First-principles data

Ag1 La1 Se3 Sr1 [Cmcm, #63] was studied in HSE12+SOC, where its mean atomic volume equals 27.8 A^3/atom.

Within GGA-PBEsol, La2 N1 Ni1 Pt1 [P4/mmm, #123] is found to have a mean atomic volume of 19.0 A^3/atom.

Within HSE12s+SOC, Al1 Ca1 Ni3 Zn1 [P2/m, #10] is found to have a mean atomic volume of 15.0 A^3/atom.

LiCdTeI [R3m] was studied in PET-OMat-S+D3(BJ) (machine-learned potential), where its mean atomic volume equals 33.3 A^3/atom.

HfTiMnNi [P4mm] was studied in r2SCAN meta-GGA, where its mean atomic volume equals 14.4 A^3/atom.

Within GGA-PBEsol, Mg1 O2 Zn1 [P3m1, #156] (4 + 4 superlattice) is found to have a mean atomic volume of 11.9 A^3/atom.

In3Al2As2Bi3 [Imm2] was studied in vdW-DF3-opt1, where its mean atomic volume equals 31.7 A^3/atom.

Ge1 Sn7 [Cm, #8] was studied in r2SCAN meta-GGA, where its mean atomic volume equals 33.7 A^3/atom.